Calculated properties

At the r²SCAN+rVV10 on rescaled r²SCAN geometries level, B trapped at a vacancy of Al in Ni3Al [Pm-3m] (B next to 8 Ni, including the vacancy's formation, B taken from α-rhombohedral B, removed Al referred to the pure element) (remark: not checked against measurements; run without spin, though r2SCAN would give the crystal moments) shows an energy of solution ΔE_sol (ZPE not included) of 2.49 eV. At the RPBE on r²SCAN geometries level, interstitial Mg (Mg_i) in titanium silicide TiSi2 [Fddd, orthorhombic] (remark: not checked against measurements; a lower, disordered structure isn't counted; it pushes an atom of Si off its site) shows an impurity formation energy of Mg with μ_Mg = E_bulk(Mg) of 3.68 eV. At the PBEsol on r²SCAN geometries level, Sn on Ru's site in RuAl [Pm-3m] (remark: not checked against measurements; may not be converged with the cell's size) shows a solution energy of Sn relative to bulk Sn and bulk Ru of 1.15 eV. According to DD-PBE0 on r²SCAN geometries, one additional Na atom in an amorphous borosilicate network with four B atoms per 15 Si atoms (q = +1, midgap Fermi level, mean over the most stable site in each supercell) (remark: not checked against measurements; the glass is a bond-switching model) has a solution energy relative to an isolated Na atom of -3.32 eV. At the HSE06 on r²SCAN geometries level, an extra Sn atom in hydrogenated amorphous silicon nitride (SiN:H) with 20% H (charge +1, Fermi level at mid-gap, mean over cells' lowest sites) (remark: not checked against measurements; the glass is a bond-switching model; the guest binds to a flaw of the glass in some cells) shows a solution energy relative to an isolated Sn atom of -0.66 eV. According to PBEsol on r²SCAN geometries, an extra Al atom in amorphous Ta2O5 (charge +3, Fermi level at mid-gap, mean over cells' lowest sites) (remark: not checked against measurements; a learned potential made the glass) has an E_sol vs. bulk Al of -5.02 eV and a solution energy relative to an isolated Al atom of -8.82 eV. At the r²SCAN+rVV10 level, one N2 molecule in amorphous organosilica (SiCOH) with a quarter of its siloxane linkages replaced by Si-CH2-Si (represented by Si32C16O48H32) (most stable location in one simulation box, center-to-nearest-atom distance in undisturbed glass: 3.03 Å, shortest contact: N···H 2.81 Å) (remark: not checked against measurements; the glass is a bond-switching model) shows an incorporation energy relative to the isolated gas species (negative if bound) of -0.27 eV and a zero-point energy (ZPE) contribution to the energy of solution of 0.03 eV. At the HSE06 on r²SCAN geometries level, an interstitial Na atom in porous organosilicate glass (SiCOH) with two methyls per three Si atoms (in the 0 charge state, mean over the most stable site of each cell) (remark: not checked against measurements; the glass is a bond-switching model) shows a solution energy relative to an isolated Na atom of -0.16 eV.